First-principles data

Calculations on LiSrSeI (R-3m, No. 166) with r2SCAN+rVV10 yield a computed Eg (monolayer) of 3.63 eV, a computed minimum direct band gap of the monolayer of 4.12 eV and a computed Eg (monolayer, with SOC) of 3.39 eV.

Calculations on LaI2Br (Cmcm) with HSE yield a computed Eg (monolayer) of 3.56 eV.